## protoenstatite (magnesium metasilicate)
PBE results
energy of formation: -2.83 eV per atom
experimental value: formation enthalpy = -3086.2 kJ/mol for Mg2Si2O6 (protoenstatite, 298 K)

## cubic RuTiCa<sub>2</sub>O<sub>6</sub> (space group #225)
SevenNet-0 (machine-learned potential) results
energy of formation: -2.42 eV per atom

## Ga2AlSbAs2 (space group I-4m2)
PBEsol results
energy of formation: -0.26 eV per atom

## Mn2Pt3Ni3 (space group Pmmm)
PBE results
remark: doubtful: it includes the strain energy of another functional's geometry
energy of formation: -0.26 eV per atom

## α-magnesium sulfate
SevenNet-0 (machine-learned potential) results
energy of formation: -1.97 eV per atom
experimental value: formation enthalpy = -1284.9 kJ/mol (298 K)

## hexagonal Al<sub>2</sub>NiAg (space group #187)
PBE results
energy of formation: -0.27 eV per atom

## cubic cesium platinum iodide (space group #225)
r2SCAN results
energy of formation: -1.13 eV per atom

## TaWCo4 (space group F-43m)
PET-OMat-S (machine-learned potential) results
energy of formation: -0.10 eV per atom

## orthorhombic ordered Hf<sub>0.25</sub>Ti<sub>0.75</sub>Si (space group #26)
RPBE results
remark: doubtful: it includes the strain energy of another functional's geometry
energy of formation: -0.72 eV per atom

## W2MoHfSi5 (space group Cm)
rev-vdW-DF2 results
remark: doubtful: it includes the strain energy of another functional's geometry
energy of formation: -0.21 eV per atom

## monoclinic ordered Ge<sub>0.625</sub>Si<sub>0.375</sub> (space group #6)
PBEsol results
energy of formation: 0.02 eV per atom

## MoAs2 (space group C2/m), started as C2
optB88-vdW results
remark: doubtful: it includes the strain energy of another functional's geometry
energy of formation: -0.19 eV per atom

## trigonal Al<sub>2</sub>Y<sub>2</sub>La<sub>2</sub>O<sub>9</sub> (space group #156)
PBE results
energy of formation: -2.93 eV per atom

## cubic carbon dioxide (space group #225)
MACE-MPA-0 (machine-learned potential) results
energy of formation: 1.53 eV per atom

## Sn2SSe3 (space group P3m1)
PET-MAD-S 1.6+D3(BJ) (machine-learned potential) results
energy of formation: -0.47 eV per atom

## orthorhombic GdSmSe<sub>3</sub> (space group #62)
PBE+U results
energy of formation: -2.15 eV per atom